{"formula": "CpH* on IrAl(110) (Al/Ir termination)", "xc": "rev-vdW-DF2", "shortest bond from adsorbate C to surface Ir [Å]": 2.21, "longest C-C bond length within the adsorbate [Å]": 1.52}
{"formula": "amorphous-phase HfSiO4", "case": "reaction Hf-O + H2O → Hf-OH + H-O of one molecule with one Hf-O bond, reaction product for a single bond of length 2.1 Å selected for low TS energy, target Hf bound to 5 O, departing O bound to 3 Hf at 97° and 108° from the bond", "xc": "r2SCAN+rVV10", "remark": "a learned potential made the glass; the attacked bond doesn't fully break", "Bader charge of the attacked Hf [e]": 2.63, "Bader charge of the leaving O [e]": -1.34, "Bader charge of the molecule's O [e]": -1.29, "Bader charge of the transferred H [e]": 0.69}
{"formula": "BaTiO3 with the perovskite structure", "case": "film orientation (001), biaxial strain +1%, space group Amm2 (No. 38), pseudocubic frame with a ≤ b", "xc": "LDA", "remark": "the same calculation in PBEsol on the r2SCAN+rVV10 structure missed its lab check", "optical permittivity along a": 5.98, "optical permittivity along b": 5.98, "optical permittivity along c": 6.45}
{"formula": "one aluminum atom on an unsupported, defect-free monolayer of GaS", "xc": "HSE06+rVV10 on r2SCAN+rVV10 geometries", "remark": "not checked against measurements", "barrier to pass through the sheet from where it lands [eV]": 1.24}
{"formula": "two-atom system of uncharged Be and Co in free space", "case": "lowest electronic state found, relative to the separated-atom limit", "xc": "scalar-relativistic Hartree-Fock", "remark": "not checked against measurements", "interaction energy (0.8 Å apart) [eV]": 48.66, "interaction energy (0.9 Å apart) [eV]": 31.15, "interaction energy (1 Å apart) [eV]": 20.79, "interaction energy (1.1 Å apart) [eV]": 14.47, "interaction energy (1.2 Å apart) [eV]": 10.49, "interaction energy (1.3 Å apart) [eV]": 7.781}
{"formula": "Ru2MgSc3", "sg": "P4/mmm, No. 123", "case": "monocrystalline with (001) top facet, current flow along [100], zero surface specularity", "xc": "r2SCAN + a Boltzmann size-effect model", "remark": "not checked against measurements; its bulk resistivity comes from a calculation that missed its lab check", "square-wire resistivity at 295 K (5 nm wide) [μΩ cm]": 28.2, "square-wire resistivity at 295 K (10 nm wide) [μΩ cm]": 20.5, "square-wire resistivity at 295 K (20 nm wide) [μΩ cm]": 16.5}
{"formula": "a Si dangling bond (backed by two O and one Si) near the interface of SiO2 on Si(111)", "case": "1.4 Å into the amorphous SiO2 from interface 1, total charge +1, reaction: Si-H + H on an anion → bare Si + H2", "xc": "r²SCAN", "remark": "one path at one site in one model; the reactants have a lower arrangement; the same calculation in HSE06 missed its lab check", "forward barrier [eV]": 0.61, "reaction energy (final less initial state) [eV]": 0.10}
{"formula": "MoC", "sg": "P-6m2, No. 187", "case": "H at a vacancy trap on the Mo sublattice, H adjacent to 1 C, relative to the defect-free crystal and gas-phase H2, pure Mo as reservoir for the removed Mo", "xc": "PBEsol on rescaled r2SCAN geometries", "remark": "not checked against measurements", "solution energy (without zero-point energy) [eV]": 5.74, "solution energy (with zero-point energy from r2SCAN) [eV]": 5.86}